DFT results

| Formula | Space group | Case | Method | Theoretical electronic band gap [eV] | measured |
|---|---|---|---|---|---|
| Nb2Mo3 | No. 166 | (0001) slab, 9.2-Å-thick slab | GGA-PBEsol | 0.00 | - |
| Ba2HgAsBi | Cmc21 | (100) surface, 9.6 Å film | HISS | 0.73 | - |
| MgScNiCu | No. 216 | - | GGA-PBEsol | 0.00 | - |
| AgCuO2 | No. 14 | (001) slab, 7.2-Å-thick slab | HISS+SOC | 0.00 | - |
| ZrSHBr | No. 160 | two-dimensional (2D) nanosheet, 1L nanosheet | HSE06+D3(BJ) | 3.00 | - |
| LaAl3O6 | C2/c | - | HISS | 6.66 | - |
| TaMo2 | No. 123 | (110) slab, 4.5-Å-thick slab | vdW-DF3-opt1 | 0.00 | - |
| RuIn3 | No. 136 | (100) slab, 14.0-Å-thick slab | HSE | 0.00 | - |
| Co2Ni8Zn | No. 12 | - | HISS | 0.00 | - |
| ZrRh3Ge2 | No. 194 | - | GGA-PBEsol | 0.00 | - |
| ScNi2Ge3 | No. 139 | (101) slab, 7.7-Å-thick slab | DFT-LDA | 0.00 | - |
| YCuO2 | C2/m | - | GGA-PBEsol | 2.64 | YCuO2 (phase not stated): optical gap 3.5 eV |
| LaHS2 | No. 11 | (010) slab, 13.2-Å-thick slab | HSEsol | 3.63 | - |
| Y5AuCu4 | No. 123 | (110) slab, 9.8-Å-thick slab | HSEsol | 0.00 | - |
| ordered ZnS0.6Se0.4 | No. 44 | (100) slab, 7.7-Å-thick slab | HSE | 3.37 | - |
| PbZnSeTe | No. 10 | - | HSE | 0.00 | - |